DFT results

compound & symmetry & system & theory & remark & result \\
\hline
AlRu & Pm$\bar{3}$m, no. 221 & vacancy-assisted tantalum migration, on Al's site, paired with a vacancy of Al & RPBE on r2SCAN geometries & the same calculation in r2SCAN missed its lab check; the vacancy wasn't relaxed in its final electronic state & diffusion activation energy at constant vacancy concentration 3.80 eV \\
gaseous AlMe2(NHtBu)⁺ & - & doublet, cation of: (tert-butylamido)dimethylaluminium & ωB97X-D3(BJ) & - & ZPE correction 5.697 eV \\
2×1-reconstructed silicon (001) surface passivated with hydrogen & - & reaction SiH3CH3(g) + H* → SiH2CH3* + H2(g) (exchange with a surface group; the two bonds swap partners) at a surface Ge atom next to Ge, 2.36 nm² cell & transition-state theory on HSE06-D3(BJ)//r2SCAN+rVV10 with a ωB97M-V cluster correction & not checked against measurements & decadic logarithm of the unimolecular rate constant (s⁻¹) for reaction of the adsorbed complex at 800 °C 2.4 \\
gas-phase dissociation ZrCl4(thf)⁺ → ZrCl3(thf)⁺ + Cl & - & thf: tetrahydrofuran & ωB97M-V//ωB97X-D3(BJ) & not checked against measurements & dissociation energy D_0 0.87 eV \\
InGaZnO$_4$ with an amorphous structure & - & O atom (bonded to 2 In and 1 Ga; 2.70 Å from the defect) at interstitial H (charge +1; as a hydroxyl; nearest metals Zn at 2.3 Å, Zn at 2.4 Å, Zn at 2.5 Å, In at 2.5 Å and In at 2.7 Å) & DFT (r2SCAN) & such values missed their lab check; a learned potential made the glass & C_Q (e²qQ/h) of ¹⁷O -4.14 MHz; EFG asymmetry parameter η 0.72 \\
(101)-oriented α-cristobalite SiO$_2$ with a single-silanol surface concentration of 4.9 × 10¹⁴ cm⁻² & - & C atom (in C3H9AlNO; bonded to H, O and 2 C) of the adsorbed product of the step O-AlMe(OiPr)* + NH3 → O-Al(NH2)(OiPr)* + CH4 (earlier: AlMe2(OiPr) monomer binds at O-H and loses Me as CH4), coverage 0.61 per nm² & PBEsol ΔSCF on r2SCAN+rVV10 geometries & not checked against measurements; the product may have lower forms & C 1s CLS (zero at C attached to H, O and 2 C in gas-phase Me2AlOiPr) 0.04 eV \\
reaction Ru(C2H5)Cp(CO)2(g) + 7 (CH3)2NNH2(g) → Ru(s) + 7 CH3NCH2(g) + 7 HCN(g) + 2 CO(g) + 12 H2(g) & - & - & optB88-vdW//rev-vdW-DF2 & this method missed its lab check, putting depositions too far uphill & reaction energy (electronic) 13.69 eV; Gibbs reaction energy at 200 °C, all gases at 1 bar each -3.68 eV; Gibbs reaction energy at 300 °C, all gases at 1 bar each -6.56 eV; Gibbs reaction energy at 400 °C, all gases at 1 bar each -9.47 eV \\
otherwise hydrogen-passivated Si$_{0.25}$Ge$_{0.75}$(001)-2×1 surface & - & band of the antisymmetric Si-H stretch of SiH3 bonded to Si (4 modes per cell) at the reacting site after the step Si2H6(g) → SiH3* + SiH3* (at the two atoms of one dimer (bare Si and bare Si)), 2.5 nm² cell & rev-vdW-DF2 & not checked against measurements; the product may have lower forms & integrated IR absorption intensity per cell, polarised along the surface normal 13 km/mol \\
Cl/Pt(111) with 3.7 Cl atoms nm⁻² adsorbed on the originally clean surface & - & reaction Cl(g) → Cl(surface), 0.80 nm² cell & rev-vdW-DF2//r2SCAN+rVV10 & r2SCAN+rVV10 missed its lab check; r2SCAN+rVV10's magnetism here may be an artefact & mean reaction energy between zero coverage and this coverage -2.82 eV \\
a free-standing (001) film of 4 cation layers cut from tetragonal (P42/nmc) Hf0.5Zr0.5O2 & - & indexed on a 3.6 × 3.6 × 5.2 Å cell, Hf and Zr in alternate planes, in-plane lattice relaxed, with areas as cut, bare & HSE06 on r2SCAN+rVV10 geometries & not checked against measurements & parent bulk phase energy with the monoclinic (P21/c) bulk set to zero 124.3 meV per cation \\
cubic In$_2$O$_3$ & - & hydrogen interstitial defect & r2SCAN with HSE06 band edges + a hydrogenic model with r2SCAN's band mass & a lower state may be missing; the host's gap may be too narrow & transition level ε(+1/0) measured from the VBM 2.58 eV; donor ionization energy (+1/0) 0.03 eV \\
theta-Al2O3 & C2/m & vacancy of O, in its lowest form at each charge & hybrid DFT (HSE06) & the supercell may bias an open shell's anisotropy; not checked against measurements & change in defect formation energy at -1.5% volumetric strain under hydrostatic deformation, charge state -1, Fermi level at the VBM 17 meV; change in defect formation energy at +1.5% volumetric strain under hydrostatic deformation, charge state -1, Fermi level at the VBM -25 meV; formation energy at -2% (001) biaxial strain relative to the unstrained crystal, charge state -1, Fermi level at the valence band maximum -66 meV; formation energy relative to the unstrained crystal at -1% strain under [100] uniaxial stress, charge -1, Fermi energy at the valence band edge 16 meV; formation energy relative to the unstrained crystal at +1% strain under [100] uniaxial stress, charge -1, Fermi energy at the valence band edge -19 meV \\
the gas-phase dissociative ionization e⁻ + MoCp2Cl2 → MoCpCl2⁺ + Cp + 2 e⁻ & - & - & r2SCAN-D4//ωB97X-D3(BJ) & not checked against measurements & reaction threshold energy from thermochemistry at 0 K 9.45 eV \\
amorphous multicomponent oxide with In, Ga and Zn cations in a mole ratio of 2:1:2 & - & 11 O atoms (those within 4 Å of the defect) at an O vacancy (charge 0; the missing O was bonded to 1 In and 3 Zn; nearest metals Zn at 1.5 Å, Zn at 1.6 Å, In at 2.0 Å, Zn at 3.1 Å and Ga at 3.6 Å) & DFT (r2SCAN) & not checked against measurements; a learned potential made the glass & mean initial-state chemical shift in O 1s binding energy with respect to the same sites in the defect-free host -0.16 eV \\
stepped Cu(100) surface with a single Al adatom at a close-packed step & - & - & DFT-PBEsol & the same calculation in r2SCAN+rVV10 missed its lab check on barriers & hopping activation energy on the upper side of the step, on the terrace 0.549 eV; hop barrier for an adatom attached at the step's foot, moving along the step 0.345 eV; step-down diffusion barrier via the hopping mechanism, relative to the upper-edge site 0.768 eV; ES barrier for descent by hopping, E$_{saddle}$(step) − E$_{saddle}$(terrace) 0.297 eV; step-edge exchange barrier for downward transport, referenced to the adatom at the upper edge 0.408 eV; ES barrier for descent by exchange, E$_{saddle}$(step) − E$_{saddle}$(terrace) -0.063 eV \\
a free-standing (10-10) film of 6 cation layers cut from wurtzite (P63mc) ZnO & - & 2×1 cell, with 2 × (O replaced by NH) on each face per 34 Å² cell & r2SCAN+rVV10 & not checked against measurements & longitudinal surface stress along the 6.46 Å edge of the surface cell (negative if compressive) -2.27 N/m; transverse surface stress (90° to the 6.46 Å cell axis, tensile > 0) -1.67 N/m; absolute shear surface stress along the 6.46 Å lattice vector 0.01 N/m \\